* CaH2CdO2Cl2 [P3m1, trigonal], neutral Ca antisite on the Cd site, periodic cell with 32 atoms: MGGAC computed widest gap near the Fermi level 4.688 eV, computed gap between filled and empty levels 4.688 eV
* Ta2O5 [Cmmm], Bi substituting for Ta, 25% Bi: HISS+SOC computed widest gap near the Fermi level 3.736 eV, computed gap between filled and empty levels 3.736 eV [experimental value: undoped Ta2O5 (phase not stated): band gap = 4.2 eV (300 K)]
* In5P4As [I-4, tetragonal], neutral In vacancy (next to 1 As and 3 P), periodic cell with 30 atoms: HLE17 computed widest gap near the Fermi level 0.203 eV, computed gap between filled and empty levels 0.015 eV
* LiCNS [Pnma, orthorhombic]: B1WC computed widest gap near the Fermi level 4.721 eV, computed gap between filled and empty levels 4.721 eV